* CuAu-I ordered In0.5Ga0.5As, substitutional Sc impurity at the Ga site (Sc_{Ga}), In and Ga in alternate (001) planes (the real alloy is mostly random), charge 0, atom: As with 1 Ga at 2.45 Å, 1 Sc at 2.62 Å and 2 In at 2.62 Å, 2.6 Å from the defect: r2SCAN ground-state Bader charge of As -0.95 e, Δq_Bader(As) relative to the pristine bulk -0.26 e
* the reaction SiH2I2* → SiH2I* + I* on Ni/Si-terminated NiSi(111) precovered with 6.9 Cl per nm², 1.16 nm² cell: optB88-vdW//rev-vdW-DF2 (remark: the same calculation in rev-vdW-DF2 missed its lab check on clean surfaces' barriers; it may split as it lands; the barrier may be too low, as DFT didn't follow the whole path) activation energy from the adsorbed reactant 1.41 eV
* V_As near the In0.5Al0.5As/In0.5Ga0.5As(001) interface, with the In0.5Al0.5As pseudomorphic, 2.2 Å into the In0.5Al0.5As from interface 1, at a site bonded to 2 Al + 2 In: HISS (remark: one site in one model; one charge is only metastable; includes a wider rearrangement of the stack; the same calculation in HSE06 missed its lab check) energy of the -1/-2 transition level relative to the valence-band edge of In0.5Ga0.5As 1.46 eV
* single GaS sheet on a polar monolayer Ga2Te3 substrate of the α-In2Se3 structure type, 2×2 on √3×√3 cells, rotated by 30°, the polar layer strained to fit, the polar layer's dipole away from GaS, which lies on its sixfold side: rev-vdW-DF2 with spin-orbit coupling (remark: not checked against measurements; rough, as the gap is nearly or fully closed) E_CBM(GaS) − E_CBM(polar layer) 1.114 eV, GaS CBM referenced to the vacuum level on the polar-layer side -3.309 eV
* supported Ta_4 cluster on bare β-phase Si3N4(0001), unreacted with the surface: r²SCAN+rVV10 (remark: this method missed its lab check; an atom lies within the surface; rests on an intact structure that is metastable against reacting with the surface; the surface is metastable, as it has a lower form) ΔE(upright or heaped − flat-lying) -0.40 eV
* NH2-terminated α-cristobalite SiO2(101) at 4.9 NH2 nm⁻², etch step (*O)3Si(NH2) + HF(g) → (*O)3SiF + NH3(g) (HF replacing NH2), 1.63 nm² cell: transition-state theory on RPBE//r²SCAN+rVV10 (remark: r2SCAN+rVV10 missed its lab check on barriers; the surface is metastable, as it has a lower form) base-10 logarithm of the reaction rate in s⁻¹ per unoccupied site, starting from the gaseous reactant at 1 Torr and 25 °C -7.3, base-10 logarithm of the reaction rate in s⁻¹ per unoccupied site, starting from the gaseous reactant at 1 Torr and 250 °C -3.2, base-10 logarithm of the reaction rate in s⁻¹ per unoccupied site, starting from the gaseous reactant at 1 Torr and 600 °C -1.1, log₁₀[k(25 °C)/s⁻¹] for reaction from the adsorbed complex -4.3, log₁₀[k(250 °C)/s⁻¹] for reaction from the adsorbed complex 2.8, log₁₀[k(600 °C)/s⁻¹] for reaction from the adsorbed complex 6.6
* dissociation of Si(CH3)3(OC(CH3)(CHC(CH3)(O)))* into Si(CH3)2(OC(CH3)(CHC(CH3)(O)))* and CH3* on Cu(111): rev-vdW-DF2 stretched Si-C bond length in the TS geometry (bond breaking) 2.54 angstrom, magnitude of the TS imaginary frequency with the slab atoms held fixed 162 cm⁻¹, Q_ads^TS (Bader, net) -0.02 e, zero-point energy correction to the forward activation energy -0.07 eV
* a-GeS2, reaction S-S + CH3OH → S-OCH3 + H-S of one molecule with one S-S bond, at one 2.05 Å bond picked as typical, with the attacked S bonded to 1 S and 1 Ge, and the leaving S to 1 S and 1 Ge at an angle of 93° to the bond: r²SCAN+rVV10 (remark: this method missed its lab check on reaction energies; a learned potential made the glass) ΔE_rxn (vs. free molecule + empty glass, negative = favourable) 0.75 eV